DFT results

| formula | space group | method | remark | energy relative to the composition-weighted average of TiSi$_2$ and TiGe$_2$ in their P6222 forms [meV/atom] |
|---|---|---|---|---|
| Ti3SiGe5 | C2 | vdW-DF-cx | doubtful: it includes the strain energy of another functional's geometry | 12.01 |